Computed values

rev-vdW-DF2 gives Al(CH₃)₂Cl_ad → Al(CH₃)Cl_ad + CH₃_ad on F-precovered Al₃Ti(110) (Al-term., 15.0 F_ad/nm²) (1.4 nm² cell) (remark: the layer has a lower arrangement that the search missed; the barrier may be too high, as the path starts above the reactants' lowest state; the surface itself rearranges; the layer rearranges into a higher form than its reference, and a lower one may exist; may include a further rebuilding of the surface) a breaking Al-C bond distance at the TS of 2.88 Å, a transition-state imaginary-mode wavenumber with immobile slab atoms, sign dropped of 69 1/cm, a transition-state net Bader charge of the adsorbate of 0.19 e and a zero-point energy contribution to the forward activation barrier of 0.00 eV. rev-vdW-DF2 gives Al(CH₃)₃_ad → Al(CH₃)₂_ad + CH₃_ad on F-precovered RuAl(100) (Al-term., 14.9 F_ad/nm²) (1.07 nm² cell) (remark: the surface itself rearranges) a breaking Al-C bond distance at the TS of 3.26 Å, a transition-state imaginary-mode wavenumber with immobile slab atoms, sign dropped of 43 1/cm, a transition-state net Bader charge of the adsorbate of 0.25 e and a zero-point energy contribution to the forward activation barrier of 0.09 eV. rev-vdW-DF2 predicts that the elementary step Al(CH₃)₂* → Al(CH₃)* + CH₃* over the Al/Rh termination of RhAl(110) after deposition of 9.9 Al atoms per nm² (1.01 nm² cell) (remark: the saddle is mainly another motion than the bond's breaking) has a breaking Al-C bond distance at the TS of 2.05 Å, a transition-state imaginary-mode wavenumber with immobile slab atoms, sign dropped of 54 1/cm, a transition-state net Bader charge of the adsorbate of 0.32 e and a zero-point energy contribution to the forward activation barrier of -0.02 eV. rev-vdW-DF2 gives the reaction Al(CH₃)₃* → Al(CH₃)₂* + CH₃* on the Al/Ir termination of IrAl(110) precovered by F at 9.8 per nm² (1.02 nm² cell) (remark: the layer has a lower arrangement that the search missed; the surface itself rearranges; the layer rearranges into a higher form than its reference, and a lower one may exist; the search may have missed a lower arrangement of the layer; may include a further rebuilding of the surface; an earlier saddle may be higher) a breaking Al-C bond distance at the TS of 3.25 Å, a transition-state imaginary-mode wavenumber with immobile slab atoms, sign dropped of 305 1/cm, a transition-state net Bader charge of the adsorbate of 1.17 e and a zero-point energy contribution to the forward activation barrier of -0.06 eV.